DFT results

compound  space group  system  method  remark  result
intermetallic PtPd2In  #123  -  HSE06  -  formation energy -0.58 eV per atom
intermetallic MnNi3Ga2  #164  +1.5% biaxial strain parallel to (0001), zero out-of-plane strain  PBEsol+SOC  -  density of states within about 0.2 eV of the Fermi level 0.621 states/eV per atom; largest spin moment on one atom 3.411 μB; largest orbital moment on one atom, in size 0.014 μB
Co2GeS4  I-42m  -  HSE06  doubtful: it relaxed to a cell whose proportions differ from the given one's by over 8%  computed band gap 3.01 eV
ICl3  #2  -  PET-OMAD-S+D3(BJ) (machine-learned potential)  without LO-TO splitting  highest zone-center phonon frequency 341 cm⁻¹
In2MnZnF6 (indium manganese zinc fluoride)  #225  -1% (110) biaxial strain  HSE06  without LO-TO splitting  highest zone-center phonon frequency 471 cm⁻¹
Ir4SeS3F4  #160  -  rVV10  -  elastic constant C33 51.22 GPa; elastic constant C44 9.02 GPa; highest zone-centre vibration of the computed cell 430.5 cm⁻¹; energy of mixing from IrSF and IrSeF in the R3m structure 0.102 meV/atom; Poisson's ratio (Hill average) 0.312
intermetallic YRhAuCu  #47  -  vdW-DF3-opt2  -  volume 16.8 Å³ per atom
CaZn2AlSi (calcium zinc aluminum silicide)  #119  -  GAM  -  formation energy 0.10 eV per atom